Calculated properties

Formula, Symmetry, experiment, Functional, Electronic permittivity by r2SCAN
kesterite-type Cu2ZnSiTe4, -, -, r2SCAN meta-GGA, 11.01
Zn4BeS5, I-4, -, r2SCAN meta-GGA, 5.34
corundum-type Ga2O3, -, "electronic permittivity 3.69 (α, corundum)", r2SCAN meta-GGA, 4.01
CaMgO2, Pmmn, -, r2SCAN meta-GGA, 3.37
Sr2Ca2P2O, I4/mmm, -, r2SCAN meta-GGA, 6.38
Ca3Al3NbSi2O14, P321, -, r2SCAN meta-GGA, 3.16
ordered Ge0.125Si0.875O2, P3121, -, r2SCAN meta-GGA, 2.44
CuCd2GaTe4, I-42m, -, r2SCAN meta-GGA, 9.47
ordered ZrSe1.5S1.5, Pm, -, r2SCAN meta-GGA, 7.91
La2Ti2O7, C2/m, -, r2SCAN meta-GGA, 3.86
Be2GeSiN4, I-4, -, r2SCAN meta-GGA, 4.59
chalcopyrite LiGaTe2, -, -, r2SCAN meta-GGA, 6.66
chalcopyrite CdSnP2, -, "electronic permittivity 10 (chalcopyrite, 300 K, unpolarized, infrared)", r2SCAN meta-GGA, 10.70
BaYZn3GaO7, P63mc, -, r2SCAN meta-GGA, 3.77
alpha-Na2UO4, -, -, r2SCAN meta-GGA, 3.58
V3O7(OH), P21/m, -, r2SCAN meta-GGA, 4.83